{"compound": "lanthanum cobalt germanide LaCo2Ge2", "space_group": "I4/mmm, #139", "method": "PBEsol+DMFT", "calculated E_g [eV]": 0.00}
{"compound": "Mg2Ni10As3P", "space_group": "C2", "method": "HSEsol", "calculated E_g [eV]": 0.00}
{"compound": "PdNi5", "space_group": "C2/m", "system": "on the lattice of FeNi5", "method": "GGA-PBEsol", "calculated E_g [eV]": 0.00}
{"compound": "molybdenum monocarbide", "space_group": "P63/mmc, #194", "method": "HSE12s+SOC", "calculated E_g [eV]": 0.00, "lab value": "MoC (NaCl type, Fm-3m): band gap 0 eV (a metal, no gap)"}
{"compound": "BeCd5S2Te4", "space_group": "P3m1, #156", "method": "Hartree-Fock", "calculated E_g [eV]": 6.82}
{"compound": "plutonium oxide PuO", "space_group": "R-3m, #166", "system": "+1.6% uniaxial strain parallel to [1-100]", "method": "HSE", "remark": "doubtful: the cells may be in different spin or electronic states, so their differences needn't come from the stated change", "calculated E_g [eV]": 0.00}
{"compound": "Ir2Ni2Ge3Si", "space_group": "Pm, #6", "method": "TPSS", "calculated E_g [eV]": 0.00}
{"compound": "LaLuAl2O6", "space_group": "P4/mmm", "method": "HSE", "calculated E_g [eV]": 4.68}
{"compound": "C7H7NO3S", "space_group": "P-1, #2", "system": "at a pressure of 4 GPa", "method": "SCAN0", "calculated E_g [eV]": 3.57}
{"compound": "AgCdGaTe3", "space_group": "Cm", "system": "Cm order with 57% unlike pairs", "method": "HSE", "calculated E_g [eV]": 0.73}
{"compound": "lanthanum molybdenum oxide LaMoO4", "space_group": "I41/amd, #141", "system": "in the unit cell of GdMoO4", "method": "HSE", "remark": "doubtful", "calculated E_g [eV]": 1.26}
{"compound": "MgZn2S3", "space_group": "I-4m2", "method": "r²SCAN", "calculated E_g [eV]": 3.11}
{"compound": "In5GaP4Sb2", "space_group": "Cm, #8", "system": "biaxially strained by -0.8% in the (001) plane", "method": "r²SCAN", "calculated E_g [eV]": 0.15}
{"compound": "SnMoS2Se2", "space_group": "Pm, #6", "system": "at a pressure of 2 GPa", "method": "rVV10", "calculated E_g [eV]": 0.00}
{"compound": "C19H14F6N2", "space_group": "P-1, #2", "method": "DD-RSH-CAM", "calculated E_g [eV]": 4.67}
{"compound": "Y2AuPt3", "space_group": "P4mm", "method": "HSE12", "calculated E_g [eV]": 0.00}
{"compound": "BeHgSiSe4", "space_group": "I-4, #82", "method": "HSE", "calculated E_g [eV]": 2.22}
{"compound": "Pb3O4", "space_group": "Pbam", "method": "HSEsol+SOC", "calculated E_g [eV]": 1.92, "lab value": "Pb3O4 (red lead, P42/mbc): band gap 2.25 eV"}
{"compound": "SrRuTeO6", "space_group": "P312, #149", "method": "HSE", "calculated E_g [eV]": 1.90}
{"compound": "Cu2SiSe3", "space_group": "P21/c, #14", "method": "HSEsol", "calculated E_g [eV]": 1.86}
{"compound": "tantalum tungsten vanadium carbide TaWV2C4", "space_group": "C2/m, #12", "system": "in the unit cell of ZrWV2C4", "method": "HSE", "calculated E_g [eV]": 0.00}
{"compound": "TlBiF6", "space_group": "R-3", "method": "HSEsol", "calculated E_g [eV]": 2.78}
{"compound": "Ga2Al5P4As3", "space_group": "R3m, #160", "system": "biaxially strained by +1.5% in the (10-10) plane", "method": "HSE", "calculated E_g [eV]": 1.77}
{"compound": "B8 aluminium arsenide", "method": "AM05", "calculated E_g [eV]": 0.00, "lab value": "AlAs (phase not stated): band gap 2.2 eV (at 0 or 4 K)"}